{"formula": "thermal ALD of Mo on Mo(110) from MoCp2Cl2, then O3, then H2", "case": "doses: 10 Pa for 2 s then 100 Pa for 10 s then 100 Pa for 10 s, with 5 s purges", "xc": "a mean-field microkinetic model on optB88-vdW//rev-vdW-DF2 (worse than guessing on published processes)", "remark": "this model missed its lab check; the precursor already loosens a ligand as it lands; the model has no sink for the precursor's carbon, so any that stays limits growth; saturation is unsure, as dense layers rebuild the surface; no growth of Mo, with solid C favoured; that may be false, as this functional puts deposition too far uphill", "net Mo growth per cycle (100 °C) [atoms/nm²]": 0.00}